Relaxed structures from a DFT study of the reaction OH* + N2H4 → NHNH2* + H2O (surface group's replacement) on hydroxylated α-Al2O3(0001), with 15.3 bridging OH per nm²

They can include metastable forms, forms that only their symmetry keeps from distorting, and reference structures, such as a clean host or a free molecule. Many lattices were held, and may come from another functional. Learned potentials proposed many of the starting structures, and made any amorphous part.

A slab (49 Al, 25 H, 2 N and 84 O atoms), relaxed in r2SCAN+rVV10 with the first 35 atoms held:
160
Lattice="12.5758 0 0 -6.2879 10.891 0 0 0 22.5" pbc="T T F"
Al 0.001 0 6
Al 8.085 1.556 6
Al 3.594 3.112 6
Al -0.897 4.668 6
Al 7.187 6.224 6
Al 2.696 7.78 6
Al -1.796 9.335 6
O 11.002 0.59 6.137
O 1.299 1.069 6.137
O 3.871 1.453 6.137
O 6.511 2.146 6.137
O 9.383 2.625 6.137
O -0.621 3.009 6.137
O 2.019 3.702 6.137
O 4.892 4.181 6.137
O 7.464 4.565 6.137
O -2.472 5.258 6.137
O 0.401 5.737 6.137
O 2.972 6.121 6.137
O 5.612 6.814 6.137
O -4.091 7.293 6.137
O -1.519 7.677 6.137
O 1.121 8.369 6.137
O 3.994 8.848 6.137
O 6.565 9.233 6.137
O -3.37 9.925 6.137
O -0.498 10.404 6.137
O 2.074 10.789 6.137
Al 5.391 1.038 7.002
Al 0.899 2.594 7.002
Al 8.984 4.149 7.002
Al 4.492 5.705 7.002
Al 0.001 7.261 7.002
Al -4.491 8.817 7.002
Al 3.594 10.373 7.002
Al 2.696 0.516 7.271
Al 10.778 2.074 7.274
Al 6.289 3.629 7.272
Al 1.8 5.207 7.283
Al -2.692 6.746 7.273
Al 5.373 8.295 7.288
Al 0.912 9.843 7.29
O 5.011 9.919 8.249
O 4.274 0.071 8.285
O 6.79 0.559 8.288
O 9.604 0.947 8.284
O -0.216 1.627 8.287
O 2.294 2.099 8.271
O 5.115 2.478 8.279
O 7.873 3.179 8.288
O 10.385 3.67 8.286
O 0.615 4.041 8.285
O 3.384 4.7 8.252
O 5.897 5.217 8.278
O 8.7 5.598 8.284
O -1.127 6.291 8.275
O 1.39 6.788 8.281
O 4.214 7.147 8.289
O 6.969 7.847 8.285
O -3.103 8.339 8.277
O -0.311 8.722 8.251
O 2.483 9.415 8.291
O -4.771 10.269 8.28
Al 3.601 3.092 9.117
Al -0.897 4.68 9.144
Al 7.183 6.223 9.137
Al -1.799 9.334 9.142
Al 6.287 10.884 9.141
Al 8.093 1.551 9.151
Al 2.691 7.797 9.367
Al 5.4 1.02 9.608
Al 0.88 2.573 9.581
Al 8.987 4.152 9.608
Al 4.482 5.713 9.573
Al 0.007 7.296 9.581
Al -4.497 8.822 9.597
Al 3.595 10.371 9.593
O 2.199 3.54 10.432
O 0.217 5.66 10.448
O 2.985 6.27 10.4
O -1.539 7.908 10.449
O 1.237 8.261 10.438
O 3.859 8.81 10.415
O 8.378 0.124 10.491
O 11.187 0.501 10.479
O 1.109 0.962 10.467
O 3.872 1.67 10.471
O 6.697 2.033 10.469
O 9.203 2.535 10.487
O -0.588 3.252 10.497
O 4.711 4.064 10.451
O 7.46 4.793 10.475
O -2.278 5.146 10.473
O 5.795 6.692 10.479
O 8.295 7.191 10.46
O 6.564 9.458 10.464
O -3.191 9.816 10.462
O -0.684 10.294 10.476
Al 1.852 5.17 11.154
Al 5.3 8.301 11.31
Al 2.69 0.506 11.361
Al 10.799 2.099 11.393
Al 6.287 3.627 11.356
Al -2.695 6.754 11.361
Al 0.952 9.761 11.357
Al 8.055 1.565 11.717
Al 3.577 3.126 11.681
Al -0.88 4.743 11.725
Al 7.184 6.266 11.695
Al -1.801 9.362 11.707
Al 6.247 10.889 11.703
O 3.132 4.689 12.525
H 3.915 5.241 12.457
O 4.058 0.001 12.625
O 6.936 0.415 12.594
H 4.827 0.6 12.633
O 9.608 1.148 12.611
O -0.402 1.523 12.65
H 0.439 2.007 12.631
O 2.402 2.057 12.617
O 5.099 2.694 12.572
O 7.639 3.113 12.625
O -1.945 3.581 12.648
H 8.386 3.738 12.632
O 0.721 4.642 12.609
O 6.016 5.176 12.641
O 8.704 5.764 12.558
O -1.346 6.261 12.605
O 6.778 7.779 12.632
O -2.955 8.246 12.596
H 7.547 8.378 12.605
O -0.262 8.841 12.582
O 5.155 9.754 12.646
H 3.061 10.033 12.589
O -4.771 10.45 12.559
H -0.664 6.954 12.658
O 4.316 7.278 12.671
O 2.331 9.401 12.746
H 4.879 6.527 12.941
H 1.154 3.922 13.078
H 5.731 9.352 13.307
H 7.318 0.144 13.432
H 2.819 1.747 13.429
H 6.445 4.847 13.438
H -2.571 7.947 13.426
Al 2.891 7.901 13.437
H 9.708 1.555 13.473
H 5.262 2.953 13.479
H -1.517 3.291 13.459
H 8.9 6.026 13.458
H -0.138 9.101 13.496
H -4.579 10.677 13.468
H 1.336 6.134 13.817
O 1.686 6.962 14.172
H 5.532 7.828 14.538
H 3.952 9.696 14.78
N 3.811 8.716 15.039
N 5.05 8.07 15.407
H 3.192 8.668 15.845
H 5.632 8.733 15.909

A slab (49 Al, 25 H, 2 N and 84 O atoms), relaxed in r2SCAN+rVV10 with the first 35 atoms held:
160
Lattice="12.5758 0 0 -6.2879 10.891 0 0 0 22.5" pbc="T T F"
Al 0.001 0 6
Al 8.085 1.556 6
Al 3.594 3.112 6
Al -0.897 4.668 6
Al 7.187 6.224 6
Al 2.696 7.78 6
Al -1.796 9.335 6
O 11.002 0.59 6.137
O 1.299 1.069 6.137
O 3.871 1.453 6.137
O 6.511 2.146 6.137
O 9.383 2.625 6.137
O -0.621 3.009 6.137
O 2.019 3.702 6.137
O 4.892 4.181 6.137
O 7.464 4.565 6.137
O -2.472 5.258 6.137
O 0.401 5.737 6.137
O 2.972 6.121 6.137
O 5.612 6.814 6.137
O -4.091 7.293 6.137
O -1.519 7.677 6.137
O 1.121 8.369 6.137
O 3.994 8.848 6.137
O 6.565 9.233 6.137
O -3.37 9.925 6.137
O -0.498 10.404 6.137
O 2.074 10.789 6.137
Al 5.391 1.038 7.002
Al 0.899 2.594 7.002
Al 8.984 4.149 7.002
Al 4.492 5.705 7.002
Al 0.001 7.261 7.002
Al -4.491 8.817 7.002
Al 3.594 10.373 7.002
Al 2.695 0.515 7.272
Al 10.778 2.072 7.274
Al 6.291 3.629 7.272
Al 1.802 5.207 7.28
Al -2.694 6.746 7.273
Al 5.373 8.294 7.288
Al 0.912 9.844 7.29
O 3.384 4.696 8.25
O 5.01 9.919 8.248
O 4.272 0.073 8.286
O 6.789 0.559 8.289
O 9.603 0.946 8.284
O -0.217 1.629 8.29
O 2.294 2.099 8.273
O 5.118 2.477 8.279
O 7.875 3.178 8.288
O 10.388 3.669 8.29
O 0.615 4.042 8.289
O 5.9 5.216 8.276
O 8.703 5.597 8.285
O -1.127 6.292 8.279
O 1.387 6.789 8.281
O 4.216 7.147 8.28
O 6.97 7.846 8.285
O -3.103 8.339 8.278
O -0.314 8.723 8.252
O 2.479 9.414 8.291
O -4.773 10.269 8.282
Al 3.606 3.089 9.116
Al -0.898 4.68 9.141
Al 7.185 6.223 9.14
Al -1.804 9.337 9.141
Al 6.284 10.881 9.147
Al 8.093 1.549 9.154
Al 2.693 7.804 9.362
Al 5.401 1.022 9.612
Al 0.879 2.566 9.581
Al 8.987 4.15 9.609
Al 4.494 5.713 9.567
Al 0.002 7.303 9.577
Al -4.507 8.823 9.602
Al 3.597 10.37 9.598
O 2.195 3.538 10.432
O 4.714 4.062 10.446
O 2.994 6.279 10.373
O 1.23 8.256 10.445
O 3.856 8.805 10.411
O 8.375 0.119 10.491
O 11.19 0.503 10.475
O 1.105 0.963 10.472
O 3.87 1.674 10.477
O 6.698 2.033 10.476
O 9.208 2.533 10.489
O -0.576 3.26 10.514
O 7.466 4.791 10.471
O -2.275 5.149 10.477
O 0.222 5.662 10.454
O 5.79 6.686 10.475
O 8.29 7.191 10.46
O -1.54 7.909 10.455
O 6.555 9.455 10.467
O -3.195 9.82 10.461
O -0.686 10.296 10.48
Al 1.871 5.176 11.093
Al 5.281 8.284 11.335
Al 2.681 0.513 11.363
Al 10.802 2.095 11.4
Al 6.293 3.63 11.369
Al -2.708 6.76 11.364
Al 0.954 9.758 11.363
Al 8.06 1.56 11.722
Al 3.591 3.144 11.683
Al -0.887 4.753 11.721
Al 7.169 6.26 11.699
Al -1.812 9.372 11.701
Al 6.232 10.868 11.714
O 3.129 4.721 12.493
H 3.869 5.343 12.463
O 4.048 0.012 12.626
O 6.946 0.408 12.605
H 4.808 0.622 12.636
O 9.618 1.137 12.59
H 0.446 1.974 12.643
O 2.39 2.092 12.622
O 5.094 2.69 12.586
O 7.649 3.098 12.631
H 8.398 3.72 12.643
O 6.041 5.14 12.637
O 8.704 5.774 12.56
O -1.335 6.272 12.611
H -0.69 7.002 12.638
O 6.733 7.764 12.616
O -2.959 8.252 12.596
H 7.473 8.396 12.615
O -0.281 8.856 12.611
O 5.107 9.743 12.623
H 3.051 10.004 12.618
O -4.776 10.456 12.559
O -0.407 1.511 12.656
O -1.935 3.589 12.651
O 0.732 4.685 12.661
O 4.249 7.25 12.692
O 2.308 9.378 12.765
H 1.187 3.901 13.005
H 4.906 6.737 13.188
H 7.349 0.151 13.439
H 2.795 1.772 13.435
H 6.487 4.818 13.427
H 1.244 5.888 13.446
H -2.577 7.967 13.43
H 5.534 9.39 13.41
H 9.758 1.408 13.498
H 5.251 3 13.478
H -1.535 3.283 13.469
H 8.877 6.059 13.458
H -0.206 9.274 13.473
H -4.583 10.638 13.478
Al 2.942 7.982 13.584
O 1.576 6.762 13.898
H 1.522 6.665 14.858
N 3.352 8.293 15.33
H 5.249 7.618 15.688
H 3.517 9.208 15.737
N 4.288 7.301 15.807
H 4.147 7.144 16.801

A slab (49 Al, 25 H, 2 N and 84 O atoms), relaxed in r2SCAN+rVV10 with the first 35 atoms held:
160
Lattice="12.5758 0 0 -6.2879 10.891 0 0 0 22.5" pbc="T T F"
Al 0.001 0 6
Al 8.085 1.556 6
Al 3.594 3.112 6
Al -0.897 4.668 6
Al 7.187 6.224 6
Al 2.696 7.78 6
Al -1.796 9.335 6
O 11.002 0.59 6.137
O 1.299 1.069 6.137
O 3.871 1.453 6.137
O 6.511 2.146 6.137
O 9.383 2.625 6.137
O -0.621 3.009 6.137
O 2.019 3.702 6.137
O 4.892 4.181 6.137
O 7.464 4.565 6.137
O -2.472 5.258 6.137
O 0.401 5.737 6.137
O 2.972 6.121 6.137
O 5.612 6.814 6.137
O -4.091 7.293 6.137
O -1.519 7.677 6.137
O 1.121 8.369 6.137
O 3.994 8.848 6.137
O 6.565 9.233 6.137
O -3.37 9.925 6.137
O -0.498 10.404 6.137
O 2.074 10.789 6.137
Al 5.391 1.038 7.002
Al 0.899 2.594 7.002
Al 8.984 4.149 7.002
Al 4.492 5.705 7.002
Al 0.001 7.261 7.002
Al -4.491 8.817 7.002
Al 3.594 10.373 7.002
Al 2.695 0.519 7.279
Al 10.78 2.075 7.279
Al 6.289 3.631 7.278
Al 1.797 5.187 7.279
Al -2.694 6.742 7.278
Al 5.39 8.298 7.279
Al 0.899 9.854 7.278
O 4.275 0.066 8.279
O 6.788 0.559 8.276
O 9.599 0.932 8.277
O -0.215 1.621 8.277
O 2.297 2.115 8.277
O 5.107 2.487 8.277
O 7.868 3.178 8.278
O 10.38 3.671 8.274
O 0.617 4.043 8.276
O 3.377 4.734 8.279
O 5.889 5.227 8.276
O 8.699 5.6 8.277
O -1.115 6.29 8.277
O 1.398 6.782 8.275
O 4.208 7.155 8.28
O 6.97 7.846 8.28
O -3.094 8.339 8.277
O -0.283 8.711 8.276
O 2.481 9.402 8.278
O 4.992 9.894 8.277
O -4.774 10.267 8.278
Al 0.001 0 9.149
Al 8.088 1.554 9.148
Al 3.594 3.112 9.146
Al -0.896 4.666 9.149
Al 7.186 6.222 9.148
Al -1.794 9.332 9.148
Al 2.694 7.778 9.153
Al 5.389 1.037 9.604
Al 0.897 2.598 9.608
Al 8.982 4.15 9.605
Al 4.484 5.707 9.608
Al -0.001 7.259 9.607
Al -4.495 8.817 9.607
Al 3.591 10.37 9.607
O -0.63 3.228 10.449
O 8.361 0.121 10.458
O 11.187 0.476 10.464
O 1.113 0.966 10.464
O 3.871 1.676 10.458
O 6.697 2.032 10.462
O 9.194 2.519 10.461
O 2.207 3.589 10.47
O 4.709 4.075 10.46
O 7.463 4.79 10.458
O -2.289 5.143 10.464
O 0.209 5.629 10.457
O 2.965 6.34 10.467
O 5.796 6.7 10.467
O 8.298 7.187 10.463
O -1.521 7.901 10.459
O 1.306 8.261 10.456
O 3.806 8.741 10.464
O 6.565 9.458 10.463
O -3.188 9.812 10.468
O -0.686 10.299 10.462
Al 2.696 0.518 11.38
Al 10.78 2.073 11.377
Al 6.294 3.629 11.375
Al 1.783 5.183 11.412
Al -2.691 6.737 11.38
Al 5.388 8.297 11.386
Al 0.901 9.85 11.377
Al 12.554 0.023 11.717
Al 8.063 1.573 11.714
Al 3.579 3.126 11.707
Al -0.914 4.682 11.716
Al 7.165 6.246 11.715
Al 2.667 7.791 11.722
Al -1.82 9.353 11.717
O 6.943 0.44 12.607
H 4.835 0.594 12.634
O 9.605 1.098 12.56
O -0.422 1.546 12.623
O 2.468 1.998 12.622
H 0.32 2.178 12.634
O 5.122 2.651 12.556
O 7.665 3.096 12.623
O -2.044 3.551 12.606
H 8.424 3.707 12.641
O 0.619 4.21 12.553
O 3.203 4.652 12.62
O 6.049 5.106 12.61
H 3.946 5.285 12.598
O 8.705 5.768 12.564
O -1.32 6.208 12.622
O 1.533 6.674 12.587
H -0.551 6.808 12.627
O 4.216 7.321 12.563
O 6.765 7.765 12.627
O -2.937 8.217 12.612
H 7.52 8.38 12.649
O -0.277 8.881 12.561
O 2.271 9.319 12.624
O 5.145 9.778 12.609
H 3.029 9.931 12.642
O -4.769 10.445 12.573
O -2.215 10.877 12.625
H 7.362 0.141 13.419
H 2.921 1.674 13.406
H -1.622 3.26 13.419
H 6.48 4.805 13.415
H -2.507 7.914 13.417
H 5.556 9.48 13.426
H 9.772 1.375 13.462
H 5.299 2.923 13.457
H 0.711 4.396 13.509
H 8.863 6.057 13.463
H 1.777 6.482 13.504
H 4.354 7.581 13.474
H -0.104 9.147 13.464
H -4.626 10.76 13.467
H 2.778 4.968 14.44
N 2.246 5.431 15.187
N 1.001 4.729 15.303
H 0.314 5.357 15.702
H 1.069 3.901 15.891
H 2.773 5.414 16.055

A slab (49 Al, 25 H, 2 N and 84 O atoms), relaxed in r2SCAN+rVV10 with the first 35 atoms held:
160
Lattice="12.5758 0 0 -6.2879 10.891 0 0 0 22.5" pbc="T T F"
Al 0.001 0 6
Al 8.085 1.556 6
Al 3.594 3.112 6
Al -0.897 4.668 6
Al 7.187 6.224 6
Al 2.696 7.78 6
Al -1.796 9.335 6
O 11.002 0.59 6.137
O 1.299 1.069 6.137
O 3.871 1.453 6.137
O 6.511 2.146 6.137
O 9.383 2.625 6.137
O -0.621 3.009 6.137
O 2.019 3.702 6.137
O 4.892 4.181 6.137
O 7.464 4.565 6.137
O -2.472 5.258 6.137
O 0.401 5.737 6.137
O 2.972 6.121 6.137
O 5.612 6.814 6.137
O -4.091 7.293 6.137
O -1.519 7.677 6.137
O 1.121 8.369 6.137
O 3.994 8.848 6.137
O 6.565 9.233 6.137
O -3.37 9.925 6.137
O -0.498 10.404 6.137
O 2.074 10.789 6.137
Al 5.391 1.038 7.002
Al 0.899 2.594 7.002
Al 8.984 4.149 7.002
Al 4.492 5.705 7.002
Al 0.001 7.261 7.002
Al -4.491 8.817 7.002
Al 3.594 10.373 7.002
Al 2.695 0.519 7.279
Al 10.78 2.074 7.279
Al 6.289 3.631 7.278
Al 1.797 5.187 7.278
Al -2.694 6.743 7.278
Al 5.39 8.298 7.28
Al 0.899 9.854 7.278
O 4.275 0.067 8.279
O 6.788 0.559 8.277
O 9.6 0.932 8.277
O -0.215 1.622 8.281
O 2.296 2.115 8.278
O 5.107 2.487 8.277
O 7.87 3.178 8.278
O 10.382 3.671 8.277
O 0.617 4.042 8.278
O 3.377 4.732 8.277
O 5.889 5.226 8.275
O 8.7 5.599 8.277
O -1.115 6.29 8.278
O 1.396 6.783 8.274
O 4.208 7.154 8.277
O 6.97 7.846 8.279
O -3.094 8.338 8.276
O -0.284 8.712 8.275
O 2.48 9.402 8.277
O 4.991 9.894 8.277
O -4.775 10.267 8.279
Al 8.089 1.554 9.148
Al 3.595 3.112 9.146
Al -0.895 4.667 9.148
Al 7.186 6.222 9.149
Al -1.796 9.333 9.148
Al 2.694 7.779 9.151
Al -6.288 10.888 9.154
Al 5.389 1.037 9.604
Al 0.897 2.593 9.608
Al 8.982 4.15 9.605
Al 4.486 5.71 9.605
Al -0.001 7.262 9.606
Al -4.498 8.817 9.609
Al 3.592 10.369 9.608
O 2.958 6.338 10.448
O 8.361 0.123 10.459
O 11.186 0.477 10.467
O 1.111 0.964 10.466
O 3.869 1.677 10.459
O 6.697 2.034 10.462
O 9.197 2.52 10.463
O -0.619 3.232 10.465
O 2.202 3.589 10.472
O 4.706 4.075 10.459
O 7.464 4.788 10.459
O -2.288 5.143 10.464
O 0.21 5.628 10.458
O 5.8 6.698 10.462
O 8.299 7.187 10.462
O -1.52 7.901 10.459
O 1.305 8.262 10.455
O 3.803 8.739 10.461
O 6.561 9.455 10.466
O -3.187 9.812 10.466
O -0.686 10.3 10.462
Al 2.694 0.516 11.38
Al 10.782 2.071 11.383
Al 6.293 3.629 11.374
Al 1.793 5.192 11.391
Al -2.692 6.74 11.379
Al 5.38 8.29 11.403
Al 0.902 9.851 11.378
Al 12.551 0.013 11.725
Al 8.064 1.575 11.714
Al 3.577 3.125 11.707
Al -0.918 4.686 11.714
Al 7.165 6.247 11.715
Al 2.672 7.793 11.72
Al -1.819 9.355 11.716
H 3.951 5.289 12.546
O 4.213 7.32 12.533
O 6.938 0.444 12.603
H 4.83 0.597 12.636
O 9.603 1.103 12.565
O -0.422 1.539 12.63
O 2.459 2.001 12.615
O 5.119 2.653 12.558
O 7.664 3.098 12.624
O -2.039 3.553 12.609
H 8.421 3.71 12.641
O 0.623 4.224 12.587
O 3.204 4.661 12.609
O 6.048 5.107 12.61
O 8.708 5.766 12.562
O -1.317 6.21 12.621
O 1.53 6.672 12.579
H -0.557 6.821 12.624
O 6.767 7.763 12.628
O -2.936 8.219 12.609
H 7.519 8.382 12.644
O -0.277 8.883 12.562
O 2.265 9.319 12.626
O 5.133 9.779 12.605
H 3.034 9.917 12.647
O -4.764 10.436 12.565
O -2.218 10.878 12.625
H 0.333 2.153 12.654
H 7.354 0.151 13.418
H 2.889 1.684 13.414
H -1.621 3.259 13.424
H 6.483 4.803 13.413
H -2.514 7.92 13.42
H 5.482 9.452 13.438
H 9.768 1.379 13.467
H 5.294 2.926 13.458
H 0.739 4.587 13.467
H 8.872 6.05 13.462
H 1.781 6.502 13.501
H 4.307 7.34 13.5
H -0.103 9.151 13.464
H -4.604 10.7 13.471
H 3.082 5.253 14.441
N 2.78 5.91 15.168
N 3.811 6.895 15.336
H 3.392 7.715 15.757
H 4.556 6.568 15.946
H 2.605 5.399 16.029

A slab (49 Al, 25 H, 2 N and 84 O atoms), relaxed in r2SCAN+rVV10 with the first 35 atoms held:
160
Lattice="12.5758 0 0 -6.2879 10.891 0 0 0 22.5" pbc="T T F"
Al 0.001 0 6
Al 8.085 1.556 6
Al 3.594 3.112 6
Al -0.897 4.668 6
Al 7.187 6.224 6
Al 2.696 7.78 6
Al -1.796 9.335 6
O 11.002 0.59 6.137
O 1.299 1.069 6.137
O 3.871 1.453 6.137
O 6.511 2.146 6.137
O 9.383 2.625 6.137
O -0.621 3.009 6.137
O 2.019 3.702 6.137
O 4.892 4.181 6.137
O 7.464 4.565 6.137
O -2.472 5.258 6.137
O 0.401 5.737 6.137
O 2.972 6.121 6.137
O 5.612 6.814 6.137
O -4.091 7.293 6.137
O -1.519 7.677 6.137
O 1.121 8.369 6.137
O 3.994 8.848 6.137
O 6.565 9.233 6.137
O -3.37 9.925 6.137
O -0.498 10.404 6.137
O 2.074 10.789 6.137
Al 5.391 1.038 7.002
Al 0.899 2.594 7.002
Al 8.984 4.149 7.002
Al 4.492 5.705 7.002
Al 0.001 7.261 7.002
Al -4.491 8.817 7.002
Al 3.594 10.373 7.002
Al 2.695 0.519 7.279
Al 10.78 2.075 7.279
Al 6.288 3.631 7.278
Al 1.797 5.186 7.279
Al -2.694 6.742 7.279
Al 5.391 8.298 7.278
Al 0.899 9.854 7.277
O 4.276 0.066 8.278
O 6.788 0.559 8.277
O 9.599 0.932 8.278
O -0.216 1.622 8.279
O 2.296 2.115 8.277
O 5.107 2.488 8.277
O 7.869 3.178 8.279
O 10.381 3.671 8.277
O 0.616 4.042 8.276
O 3.377 4.734 8.278
O 5.889 5.227 8.276
O 8.7 5.599 8.277
O -1.114 6.29 8.277
O 1.398 6.782 8.275
O 4.209 7.155 8.277
O 6.97 7.846 8.28
O -3.094 8.338 8.277
O -0.283 8.711 8.275
O 2.481 9.403 8.276
O 4.991 9.894 8.277
O -4.774 10.267 8.277
Al 0.002 -0.001 9.149
Al 8.086 1.555 9.149
Al 3.594 3.111 9.15
Al -0.895 4.667 9.15
Al 7.188 6.221 9.15
Al 2.695 7.779 9.145
Al -1.794 9.333 9.148
Al 5.387 1.038 9.606
Al 0.897 2.596 9.609
Al 8.982 4.149 9.606
Al 4.487 5.705 9.605
Al -0.001 7.26 9.607
Al -4.493 8.817 9.606
Al 3.591 10.373 9.606
O 8.361 0.118 10.463
O 11.186 0.476 10.466
O 1.111 0.963 10.462
O 3.868 1.678 10.459
O 6.697 2.032 10.463
O 9.196 2.518 10.463
O -0.622 3.231 10.463
O 2.202 3.591 10.468
O 4.706 4.075 10.461
O 7.462 4.788 10.459
O -2.289 5.143 10.463
O 0.209 5.625 10.454
O 2.969 6.344 10.457
O 5.797 6.698 10.466
O 8.297 7.187 10.463
O -1.52 7.902 10.459
O 1.307 8.267 10.452
O 3.805 8.744 10.462
O 6.563 9.456 10.46
O -3.187 9.813 10.464
O -0.687 10.299 10.461
Al 2.695 0.518 11.381
Al 10.781 2.072 11.383
Al 6.29 3.627 11.379
Al 1.793 5.189 11.402
Al -2.691 6.74 11.381
Al 5.39 8.295 11.377
Al 0.896 9.85 11.382
Al 12.553 0.02 11.717
Al 8.065 1.573 11.716
Al 3.571 3.133 11.716
Al -0.92 4.686 11.717
Al 7.165 6.242 11.718
Al 2.667 7.783 11.706
Al -1.821 9.355 11.716
O 6.942 0.439 12.603
H 4.82 0.603 12.64
O 9.605 1.094 12.564
O -0.424 1.54 12.626
O 2.449 1.997 12.605
O 5.115 2.652 12.559
O 7.664 3.094 12.624
O -2.045 3.551 12.606
H 8.422 3.706 12.642
O 0.617 4.215 12.579
O 3.176 4.651 12.624
O 6.049 5.104 12.613
H 3.918 5.28 12.63
O 8.708 5.766 12.562
O -1.32 6.21 12.618
O 1.521 6.674 12.557
H -0.554 6.814 12.629
O 4.215 7.32 12.561
O 6.763 7.764 12.625
O -2.941 8.22 12.606
H 7.522 8.375 12.642
O -0.279 8.888 12.567
O 2.281 9.31 12.635
O 5.148 9.771 12.614
H 3.032 9.932 12.634
O -4.769 10.434 12.563
O -2.222 10.877 12.623
H 0.328 2.158 12.652
H 7.329 0.164 13.439
H 2.855 1.706 13.427
H -1.637 3.267 13.428
H 6.479 4.799 13.418
H -2.529 7.927 13.424
H 5.587 9.472 13.416
H 9.772 1.366 13.467
H 5.285 2.916 13.463
H 0.784 4.53 13.47
H 8.881 6.03 13.467
H 1.728 6.491 13.498
H 4.364 7.643 13.451
H -0.136 9.16 13.474
H -4.599 10.703 13.466
H 2.507 8.395 14.535
H 3.28 6.012 14.863
N 2.445 6.501 15.182
N 2.656 7.901 15.416
H 3.602 8.087 15.739
H 2.14 6.081 16.052

A slab (49 Al, 25 H, 2 N and 84 O atoms), relaxed in r2SCAN+rVV10 with the first 35 atoms held:
160
Lattice="12.5758 0 0 -6.2879 10.891 0 0 0 22.5" pbc="T T F"
Al 0.001 0 6
Al 8.085 1.556 6
Al 3.594 3.112 6
Al -0.897 4.668 6
Al 7.187 6.224 6
Al 2.696 7.78 6
Al -1.796 9.335 6
O 11.002 0.59 6.137
O 1.299 1.069 6.137
O 3.871 1.453 6.137
O 6.511 2.146 6.137
O 9.383 2.625 6.137
O -0.621 3.009 6.137
O 2.019 3.702 6.137
O 4.892 4.181 6.137
O 7.464 4.565 6.137
O -2.472 5.258 6.137
O 0.401 5.737 6.137
O 2.972 6.121 6.137
O 5.612 6.814 6.137
O -4.091 7.293 6.137
O -1.519 7.677 6.137
O 1.121 8.369 6.137
O 3.994 8.848 6.137
O 6.565 9.233 6.137
O -3.37 9.925 6.137
O -0.498 10.404 6.137
O 2.074 10.788 6.137
Al 5.39 1.038 7.002
Al 0.899 2.594 7.002
Al 8.984 4.149 7.002
Al 4.492 5.705 7.002
Al 0.001 7.261 7.002
Al -4.49 8.817 7.002
Al 3.594 10.373 7.002
Al 2.695 0.519 7.279
Al 10.78 2.075 7.279
Al 6.289 3.631 7.278
Al 1.797 5.187 7.28
Al -2.694 6.742 7.279
Al 5.39 8.298 7.279
Al 0.899 9.853 7.278
O 4.276 0.066 8.279
O 6.788 0.559 8.276
O 9.599 0.932 8.277
O -0.215 1.622 8.278
O 2.297 2.115 8.278
O 5.107 2.488 8.278
O 7.869 3.178 8.279
O 10.38 3.671 8.275
O 0.617 4.042 8.277
O 3.377 4.734 8.279
O 5.889 5.227 8.277
O 8.699 5.6 8.277
O -1.115 6.29 8.278
O 1.398 6.781 8.276
O 4.208 7.155 8.279
O 6.97 7.846 8.28
O -3.094 8.338 8.277
O -0.283 8.711 8.275
O 2.481 9.402 8.277
O 4.991 9.894 8.277
O -4.774 10.267 8.278
Al 0.001 0 9.148
Al 8.088 1.554 9.148
Al 3.594 3.112 9.147
Al 7.186 6.222 9.149
Al -1.794 9.332 9.148
Al -0.896 4.666 9.151
Al 2.694 7.778 9.152
Al 5.389 1.037 9.604
Al 0.897 2.599 9.61
Al 8.982 4.15 9.605
Al 4.484 5.707 9.609
Al 0 7.258 9.608
Al -4.494 8.817 9.607
Al 3.591 10.37 9.607
O 8.361 0.121 10.459
O 11.187 0.475 10.464
O 1.112 0.967 10.464
O 3.871 1.676 10.459
O 6.697 2.032 10.462
O 9.195 2.519 10.461
O -0.63 3.228 10.453
O 2.207 3.59 10.472
O 4.708 4.075 10.461
O 7.463 4.789 10.459
O -2.29 5.143 10.464
O 0.208 5.625 10.457
O 2.966 6.339 10.464
O 5.797 6.699 10.467
O 8.297 7.188 10.463
O -1.52 7.902 10.459
O 1.306 8.263 10.452
O 3.805 8.741 10.464
O 6.564 9.457 10.461
O -3.187 9.813 10.466
O -0.686 10.299 10.461
Al 2.695 0.519 11.378
Al 10.78 2.072 11.379
Al 6.295 3.629 11.376
Al 1.783 5.187 11.413
Al -2.691 6.739 11.379
Al 5.388 8.296 11.384
Al 0.901 9.848 11.378
Al 12.554 0.021 11.716
Al 8.064 1.573 11.714
Al 3.581 3.129 11.708
Al -0.919 4.682 11.719
Al 7.165 6.245 11.717
Al 2.666 7.788 11.721
Al -1.82 9.354 11.715
O 6.943 0.439 12.608
H 4.833 0.595 12.633
O 9.604 1.095 12.561
O -0.425 1.542 12.623
O 2.469 2 12.625
H 0.319 2.172 12.641
O 5.123 2.65 12.557
O 7.666 3.095 12.624
O -2.048 3.55 12.606
H 8.426 3.704 12.641
O 0.612 4.206 12.558
O 3.192 4.647 12.631
O 6.05 5.104 12.612
H 3.925 5.29 12.641
O 8.708 5.768 12.563
O -1.321 6.21 12.62
O 1.53 6.671 12.569
H -0.549 6.807 12.624
O 4.216 7.318 12.56
O 6.765 7.765 12.626
O -2.938 8.219 12.609
H 7.522 8.378 12.645
O -0.279 8.885 12.565
O 2.271 9.316 12.625
O 5.146 9.776 12.609
H 3.028 9.929 12.64
O -4.767 10.442 12.566
O -2.216 10.878 12.624
H 7.366 0.141 13.418
H 2.922 1.663 13.404
H -1.634 3.265 13.426
H 6.485 4.802 13.415
H -2.51 7.916 13.416
H 5.562 9.477 13.423
H 9.774 1.371 13.462
H 5.308 2.915 13.458
H 0.765 4.36 13.503
H 8.875 6.044 13.464
H 1.718 6.517 13.514
H 4.356 7.582 13.47
H -0.119 9.176 13.463
H -4.615 10.733 13.466
H 2.508 4.419 14.39
N 1.823 4.611 15.131
N 1.857 6.027 15.353
H 0.989 6.301 15.799
H 2.055 4.086 15.97
H 2.626 6.308 15.957
